optB88-vdW predicts that tetragonal ordered Cs0.5K1.5S in P-4m2 has a mh* (harmonic average over directions) of 2.102 m0.
mTASK predicts that orthorhombic Pb3STe2 in Immm (biaxially strained by -1.5% in the (010) plane) (remark: doubtful) has a mh* (harmonic average over directions) of 0.137 m0.